Y3Sc3In2N8 in P2/m | TASK | calculated minimum direct band gap 1.657 eV
ZnGaAlS4 in I-4, pressure: 0.5 GPa | r2SCAN | calculated minimum direct band gap 3.558 eV
CsCdCoH6 in P312 | DD-r²SCANH | calculated minimum direct band gap 4.804 eV
Zr2TiSn2Se10 in P3m1, -2.4% [1-100] uniaxial strain, lateral dimensions fixed | MVS | calculated minimum direct band gap 0.367 eV
CdSiCl6 in R-3 | HSE06 | calculated minimum direct band gap 3.808 eV
Ta4Ir5P5 in I-4, at 2 GPa | PBE0-1/3 | calculated minimum direct band gap 2.943 eV
wurtzite ZnS in P63mc, started as wurtzite | PBEsol+D3(BJ) | calculated minimum direct band gap 2.277 eV [experiment: band gap 3.91 eV (2H, 2 K, gap at Gamma)]
NaGaW2O8 in P-3m1 | HSE06 | calculated minimum direct band gap 6.246 eV | median optical transition energy E_med 10.21 eV